CuPtF6 in P-31c, neutral Cu vacancy, 48-atom cell
functional: HSE06
total spin moment per cell: 7 μ_B
largest local magnetic moment (spin contribution): 1.140 μ_B

KYIn₂Cl₆ in No. 146, Zr-for-Y substitution, 1/4 substitution
functional: PBEsol
total spin moment per cell: 1 μ_B
largest local magnetic moment (spin contribution): 0.575 μ_B

Ga₃Al₃P₄As₂ in No. 156, neutral vacant P site (site 1 of 4), supercell size: 48 atoms
functional: r²SCAN+D3(BJ)
remark: doubtful: the moment doesn't fit the electron count, so bands are partly filled on this k-mesh
total spin moment per cell: 0.556 μ_B
largest local magnetic moment (spin contribution): 0.046 μ_B

double perovskite Bi₂MnNiO₆ in No. 14, Sn-for-Bi substitution, 1/8 substitution
functional: r2SCAN
total spin moment per cell: 21 μ_B
largest local magnetic moment (spin contribution): 3.439 μ_B

RhCo₃PtAg in No. 8, In-for-Ag substitution, 1/6 substitution
functional: r2SCAN
remark: doubtful
total spin moment per cell: 41.99 μ_B

indium niobate in No. 30, Si-for-In substitution, 1/4 substitution
functional: WC
total spin moment per cell: 1 μ_B
largest local magnetic moment (spin contribution): 0.435 μ_B

BaMnS₂O₈ in No. 148, neutral vacant O site (4-fold site), supercell size: 36 atoms
functional: r²SCAN+rVV10
total spin moment per cell: 15 μ_B
largest local magnetic moment (spin contribution): 4.458 μ_B

HfZr₂PtSe₈ in No. 10, As-for-Se substitution (next to 2 Pt and 1 Zr), 1/16 substitution
functional: rev-vdW-DF2
remark: doubtful
total spin moment per cell: 0.162 μ_B
largest local magnetic moment (spin contribution): 0.029 μ_B

gamma-TeO2 in P212121, Br substituting for O (next to 1 Te), 1 in 16
functional: r2SCAN
total spin moment per cell: 1 μ_B
largest local magnetic moment (spin contribution): 0.387 μ_B

ordered In₀.₂₅Ga₀.₅Al₀.₂₅As in No. 6, neutral vacant As site (next to 2 Al, 1 Ga and 1 In), supercell size: 32 atoms
functional: r2SCAN
remark: doubtful: the moment doesn't fit the electron count, so bands are partly filled on this k-mesh
total spin moment per cell: 0.832 μ_B
largest local magnetic moment (spin contribution): 0.067 μ_B

Cu₄Al₇NiO₁₆ in No. 10, widely separated impurity pair
functional: HSE06
remark: doubtful
total spin moment per cell: 6 μ_B
largest local magnetic moment (spin contribution): 0.842 μ_B

Cs₂ZrI₃Cl₃ in No. 42, Te-for-Cl substitution (site 2 of 2), 16.7% Te doping
functional: AM05
remark: doubtful: it relaxed to a cell whose proportions differ from the given one's by over 8%
total spin moment per cell: 0.111 μ_B
largest local magnetic moment (spin contribution): 0.074 μ_B

ZrMo₃S₅Te₃ in No. 156, neutral antisite Te on the S sublattice (site 2 of 5), supercell size: 36 atoms
functional: r2SCAN
remark: doubtful
total spin moment per cell: 2.058 μ_B

M'-type yttrium tantalate, Mo-for-Ta substitution, 1/4 substitution
functional: r²SCAN+D3(BJ)-ATM
total spin moment per cell: 1 μ_B

n = 2 Ruddlesden–Popper Sr₃Ti₂O₇, P-for-O substitution (site 1 of 3), 1/28 substitution
functional: r2SCAN
total spin moment per cell: 1 μ_B
largest local magnetic moment (spin contribution): 0.448 μ_B

BaSr₂Mn₂Si₄O₁₄ in No. 5, neutral vacant Mn site (4-fold site), supercell size: 46 atoms
functional: PBEsol
total spin moment per cell: 9 μ_B
largest local magnetic moment (spin contribution): 3.126 μ_B